Computed values

crystal  space group  system  theory  work function Φ [eV]
Al5NiCo2(100) slab  I4mm  slab thickness = 7.9 Å  r2SCAN  4.59